DFT results

Fe2AlSi (P4/mmm) | r2SCAN+SOC | electronic DOS in a window of about ±0.2 eV centered on the Fermi energy: 0.834 states/eV per atom
Pb4SnSe2Te3(1 0 0) surface (I4mm), 8.9 Å film | PBEsol | conduction band minimum below the vacuum level: 4.1 eV
V2Mn3Ru3 (R3m), Ag incorporated on the Ru sublattice (Ag_Ru) (site 2 of 3), 1 in 12 | r2SCAN (remark: doubtful) | cell parameter a: 4.256 Å | lattice parameter c: 20.88 Å | mean distance between the dopant and its 14 nearest neighbours: 2.817 Å | change in average atomic volume: 1.272 %
Al6N4AsP (Cm) | r2SCAN | isotropic aggregate VS: 5.061 km s⁻¹ | θD^el: 709.0 K
Rb2TlAs (Amm2) | PBEsol+D3 | calculated band gap Eg: 0.3 eV
Ti2Rh(0 0 1) surface (I4/mmm), 19.4 Å film | HSE06 (remark: doubtful: it includes the strain energy of another functional's geometry) | γ_surf: 3.1 J m⁻²
Zr2CrN3 (Immm) | LDA (remark: doubtful: it includes the strain energy of another functional's geometry) | formation energy from the elements: -1.7 eV atom⁻¹
NpS2(0 0 1) surface (P4/nmm), 7.5 Å film | r2SCAN | γ_surf: 0.5 J m⁻²
CaV2O5 (P2_1/m), Ba incorporated on the Ca sublattice (Ba_Ca), 1 in 4 | r2SCAN | cell parameter a: 4.959 Å | unit cell dimension b: 3.658 Å | lattice parameter c: 11.27 Å | mean distance between the dopant and its 8 nearest neighbours: 2.694 Å | change in average atomic volume: 2.685 %
NbMoS2Se2 (C2/m), sheet, 1 layer | r2SCAN+D3(BJ) | mean NN distance: 2.460 Å | thickness t measured between outermost atomic centres: 3.417 Å | cell parameter a: 3.335 Å | unit cell dimension b: 5.763 Å
KScTeS (C2/m) | r2SCAN | νH: 0.297 | polycrystalline longitudinal elastic wave velocity vl: 3.916 km s⁻¹ | isotropic aggregate VS: 2.105 km s⁻¹ | θD^el: 229.4 K
CsIF (I4/mmm) | SevenNet-l3i5+D3(BJ) (machine-learned potential) | bulk modulus B: 17 GPa
LiLa2ReO6(0 1 0) surface (P2_1/c), 8.5 Å film | r2SCAN+rVV10 | IP: 4.6 eV
Y5RhAu4 (P4/mmm), neutral Y-on-Au antisite (Y_Au) (8-fold site), 40-atom cell, from the pure elements | r2SCAN | ΔEf: 3.1 eV
CaO4Cl2, neutral Cl vacancy defect (v_Cl) in a sheet, 28-atom cell | optB88-vdW (remark: doubtful) | conduction band minimum below the vacuum level: 3.8 eV
IrCo2Ga(1 1 0) surface (F-43m), 8.2 Å film | HSE12s | total magnetic moment per atom: 1.2 μ_B/atom